Computed values

monoclinic HfO2 (space group P2_1/c), carbon substituting for oxygen paired with tantalum substituting for hafnium (CO–TaHf), charge -2, at a 4-fold site of O, C1 symmetry, local vibrational mode: the only one; HSE06 at r2SCAN's lattice (remark: its lab check passed, but had no case like this; may lie within the host's longitudinal optical band); harmonic vibrational frequency: 849 1/cm
Si, substitutional gallium atom paired with a fluorine interstitial (Ga_Si–F_i), charge 0, C1 symmetry, local vibrational mode: the only one, mainly a stretch of Si-F; RPBE at r2SCAN's lattice; vibrational wavenumber in the harmonic approximation using a cell with 64 sites and a single k point: 686 1/cm
amorphous SiO2 with 4.1 OH per nm², gain peak (mostly the antisymmetric C-H stretch of CH3 bonded to Si) in the infrared difference spectrum (after less before, reacting groups only, field normal to the surface, 20 cm-1 line width) of the step O-H* + SiMe3(OEt) → O-SiMe3* + EtOH, 1.5 nm² cell; r2SCAN+rVV10 (remark: such values missed their lab check in r2SCAN+rVV10; one small patch, and a learned potential made the glass; the product may have lower forms); harmonic frequency: 3103 1/cm
β-Si3N4(0001) with NH2 and NH coverages of 6.0 and 6.0 nm⁻², band of the bend of CH bonded to two C and Hf (the 5th highest in wavenumber of 5 such; 5 modes per cell) at the reacting site after the step N-H* + Hf(MeCp)2Me(OMe) → N-Hf(MeCp)2(OMe)* + CH4, computational cell 1.5 nm² in area; r2SCAN+rVV10 (remark: such values missed their lab check in r2SCAN+rVV10; the product may have lower forms); ω_harm (intensity-weighted mean): 815 1/cm; harmonic frequency with H replaced by D: 633 1/cm
4H-SiC (space group P6_3mc), silicon interstitial (Si_i), 4H polytype, charge 0, Cs symmetry, local vibrational mode: the 3rd highest of 4 found about its light atoms, mostly of atoms other than the defect's Si, in a phonon gap; PBEsol at r2SCAN's lattice (remark: its lab check passed, but had no case like this; further local modes may be missing); harmonic vibrational frequency: 677 1/cm
OH-terminated α-Al2O3(0001) with 15.3 bridging OH nm⁻², band of the bend of OH bonded to two Al (the higher in wavenumber of 2 such; one mode per cell) at the reacting site before the step O-H* + SiH3(NSi2H6) → O-SiH3* + disilazane, computational cell 1.4 nm² in area; DFT (PBEsol) (remark: such values missed their lab check in r2SCAN+rVV10); harmonic frequency: 906 1/cm
H/Ge(100)-(2×1) at 1 ML coverage (one H on each dimerized Ge), gain peak (mostly the antisymmetric deformation of CH3 bonded to N) in the infrared difference spectrum (after less before, reacting groups only, field normal to the surface, 20 cm-1 line width) of the step Ge-H* + SiMe3(NMe2) → Ge-NMe2* + SiHMe3, computational cell 1.3 nm² in area; r2SCAN+rVV10 (remark: the product may have lower forms); harmonic frequency: 1471 1/cm
gaseous SiBr2, name: dibromosilylene; ωB97X-D3(BJ); harmonic wave number ν̃ of vibration 1 of 3 in order of increasing energy: 129 1/cm; harmonic wave number ν̃ of vibration 2 of 3 in order of increasing energy: 424 1/cm; harmonic wave number ν̃ of vibration 3 of 3 in order of increasing energy: 426 1/cm